DFT results

We ran r2SCAN+rVV10 with HSE06 band edges on a rhombohedral AlF3(01-12)/rhombohedral TeO3(01-12) stack and found that its valence offset (film less substrate) is -1.59 eV and its conduction offset (film less substrate) is 6.01 eV. When Fm-3m Mg2Si(110) on C2/c SrAl4O7(001) is calculated with r2SCAN+rVV10 with HSE06 band edges, the valence offset (film less substrate) is 3.98 eV and the conduction offset (film less substrate) is -1.08 eV. When a cubic AlP(110)/cubic GaP(110) stack is calculated with r2SCAN+rVV10 with HSE06 band edges, the valence offset (film less substrate) is -0.660 eV and the conduction offset (film less substrate) is -0.608 eV. In the lab, the interface of AlP with GaP (zincblende) shows a valence band offset of 0.55 eV (GaP's edge is the higher). We ran r2SCAN+rVV10 with HSE06 band edges on a cubic ZnS(110)/cubic Mg2Ge(110) stack and found that its valence offset (film less substrate) is -2.15 eV and its conduction offset (film less substrate) is 0.835 eV.